Calculations on ReO3-type scandium(III) fluoride with PBE (remark: of the electrons alone, at long wavelengths) yield a refractive index (RI) of 1.49 and a birefringence δ of 0.000. Experiment gives it a refractive index of 1.401 (at 589 nm, only one index listed).
Calculations on monoclinic V4Ba3O13 in C2/c with PBE (remark: it relaxed far from the starting structure) yield a high-frequency dielectric constant of 3.43.